RhPt6Ag3 (P3m1) / MACE-MPA-0 (machine-learned potential) / C$_{44}$: 23.45 GPa / Poisson's ratio (Voigt–Reuss–Hill average): 0.382 / longitudinal sound velocity v$_l$ (polycrystalline): 3.785 km/s / S-wave velocity of the polycrystalline material: 1.652 km/s / θ$_D$ from the mean sound velocity: 219.8 K
hexagonal RePt$_3$ (P6$_3$/mmc) / HSE06 / C$_{44}$: 94.49 GPa / Poisson's ratio (Voigt–Reuss–Hill average): 0.335 / longitudinal sound velocity v$_l$ (polycrystalline): 4.686 km/s / S-wave velocity of the polycrystalline material: 2.335 km/s / θ$_D$ from the mean sound velocity: 317.0 K
rhombohedral IrCo$_2$PtAl$_4$ (R-3m) / MACE-MPA-0 (machine-learned potential) / C$_{44}$: 59.17 GPa / Poisson's ratio (Voigt–Reuss–Hill average): 0.341 / longitudinal sound velocity v$_l$ (polycrystalline): 5.406 km/s / S-wave velocity of the polycrystalline material: 2.655 km/s / θ$_D$ from the mean sound velocity: 377.5 K
rhombohedral SiSb$_3$ (R-3m) / PET-MAD-S 1.6 (machine-learned potential) / C$_{44}$: 2.52 GPa / Poisson's ratio (Voigt–Reuss–Hill average): 0.348
tetragonal RhCs2Cl5 (P4/mmm, No. 123) / SevenNet-0 (machine-learned potential) / C$_{44}$: 4.61 GPa / Poisson's ratio (Voigt–Reuss–Hill average): 0.292 / longitudinal sound velocity v$_l$ (polycrystalline): 2.407 km/s / S-wave velocity of the polycrystalline material: 1.303 km/s / θ$_D$ from the mean sound velocity: 132.9 K
trigonal Co$_4$Pt$_3$Ni$_3$ (P3m1) / EAM (force field) / C$_{44}$: 59.76 GPa / Poisson's ratio (Voigt–Reuss–Hill average): 0.358 / longitudinal sound velocity v$_l$ (polycrystalline): 4.420 km/s / S-wave velocity of the polycrystalline material: 2.077 km/s / θ$_D$ from the mean sound velocity: 302.1 K
trigonal Mn$_6$O (P-31m) / PET-OMat-S (machine-learned potential) (remark: doubtful: it relaxed to a cell whose proportions differ from the given one's by over 8%) / C$_{44}$: 29.92 GPa / Poisson's ratio (Voigt–Reuss–Hill average): 0.256 / longitudinal sound velocity v$_l$ (polycrystalline): 4.568 km/s / S-wave velocity of the polycrystalline material: 2.614 km/s / θ$_D$ from the mean sound velocity: 336.2 K
tetragonal ordered Hg$_{0.2}$Cd$_{0.8}$S (I-4) / PET-OMat-S+D3(BJ) (machine-learned potential) / C$_{44}$: 24.61 GPa / Poisson's ratio (Voigt–Reuss–Hill average): 0.370 / longitudinal sound velocity v$_l$ (polycrystalline): 3.870 km/s / S-wave velocity of the polycrystalline material: 1.758 km/s / θ$_D$ from the mean sound velocity: 200.8 K